At the harmonic transition-state theory on RPBE//rev-vdW-DF2 level, the reaction Ni(CH2CHCH2)(Cp)* → Ni(CH2CCH2)(Cp)* + H* on Ni-terminated δ-Ni2Si(100) (axes b < a < c) precovered with 5.7 CH3 per nm² (supercell area of 1.05 nm²) (remark: the layer rearranges into a higher form than its reference, and a lower one may exist; may be too fast, as any rise to the separated fragments isn't counted; the reactant is unbound in this method, so this means little) shows a log10 of the rate constant of the forward reaction in s⁻¹ at 200 °C of 5.0, a log10 of the rate constant of the forward reaction in s⁻¹ at 300 °C of 6.4 and a log10 of the rate constant of the forward reaction in s⁻¹ at 400 °C of 7.3.
According to harmonic transition-state theory on r²SCAN+rVV10//rev-vdW-DF2, the reaction Si2H6* → SiH3SiH2* + H* on Co/Si-terminated CoSi(100) precovered with 4.3 PF3 per nm² (1.17 nm² cell) (remark: the same calculation in rev-vdW-DF2 missed its lab check on clean surfaces' barriers; the slab's lower magnetic state isn't used) has a log10 of the rate constant of the forward reaction in s⁻¹ at 200 °C of 12.1, a log10 of the rate constant of the forward reaction in s⁻¹ at 300 °C of 12.2, a log10 of the rate constant of the forward reaction in s⁻¹ at 400 °C of 12.3, a log10 of the backward rate constant in site⁻¹ s⁻¹ at 300 °C and unit coverages of 11.2 and a log₁₀ of the reaction probability per gas-surface collision at 300 °C, without blocking by the layer of 0.0.
At the harmonic transition-state theory on optB88-vdW//rev-vdW-DF2 level, the reaction Ir(MeCp)(cod)* → Ir(MeCp)* + cod* on Ir(111) precovered with 5.0 O per nm² (1.61 nm² cell, cod: 1,5-cyclooctadiene) (remark: the same calculation in rev-vdW-DF2 missed its lab check on clean surfaces' barriers; the barrier may be too high, as the path starts above the reactants' lowest state; DFT didn't follow the whole path; may be too fast, as any rise to the separated fragments isn't counted) shows a log10 of the rate constant of the forward reaction in s⁻¹ at 200 °C of -9.9, a log10 of the rate constant of the forward reaction in s⁻¹ at 300 °C of -5.8, a log10 of the rate constant of the forward reaction in s⁻¹ at 400 °C of -2.9 and a log₁₀ of the reaction probability per gas-surface collision at 300 °C, without blocking by the layer of -9.8.
At the harmonic transition-state theory on r²SCAN+rVV10//rev-vdW-DF2 level, Si2Cl6(ads) → SiCl2SiCl3(ads) + Cl(ads) on Si-terminated tetragonal MoSi2(112), N(CH3)2-precovered at 3.2 nm⁻² (supercell area of 1.24 nm²) (remark: the same calculation in rev-vdW-DF2 missed its lab check on clean surfaces' barriers; the barrier may be too low, as DFT didn't follow the whole path; may be too fast, as any rise to the separated fragments isn't counted) shows a log10 of the rate constant of the forward reaction in s⁻¹ at 200 °C of 2.4, a log10 of the rate constant of the forward reaction in s⁻¹ at 300 °C of 4.3, a log10 of the rate constant of the forward reaction in s⁻¹ at 400 °C of 5.7 and a log₁₀ of the reaction probability per gas-surface collision at 300 °C, without blocking by the layer of -7.7.